## OH-terminated a-WO₃ (4.1 OH/nm²) as a model for tungsten native oxide, (ethylcyclopentadienyl)(pyrrolyl)ruthenium adsorbed, lateral cell area: 1.46 nm²
r2SCAN+rVV10 results
remark: not checked against measurements; one patch of a glass that a learned potential made
molecular adsorption energy (negative if bound): -1.53 eV

## m-hafnia, substitutional In impurity at the Hf site, overall spin moment 1 μB when the defect charge is 0, 0 μB when it is -1
DD-r2SCAN results
remark: the same atoms are lower as another defect; the host also self-traps holes; from an extrapolated curve; such barriers missed their lab check, and real ones can be far lower
classical h⁺ capture barrier (CCD curve crossing, q_initial = -1): 0.00 eV
Marcus barrier for valence-band hole capture by the -1 charge state: 0.01 eV

## a-InGaZnO (In:Ga:Zn = 1:3:2), O atom (bonded to 3 Ga and 1 Zn; 3.05 Å from the defect) at an O vacancy (charge +2; the missing O was bonded to 2 In, 1 Ga and 1 Zn; nearest metals In at 2.1 Å, Ga at 2.2 Å, Zn at 2.5 Å, Zn at 3.6 Å and In at 3.6 Å)
DFT (r2SCAN) results
remark: such values missed their lab check; a learned potential made the glass
¹⁷O quadrupole coupling constant (C_Q): -3.82 MHz
asymmetry η_Q of the quadrupole coupling tensor: 0.50

## cubic diamond (carbon), pair made of a C interstitial and an interstitial H atom, charge -1, Cs symmetry, local vibrational mode: the 3rd highest of 7 found about its light atoms, a bend or wag of H across its bond to C
HSE06 at r2SCAN's lattice results
harmonic vibrational frequency: 1803 cm-1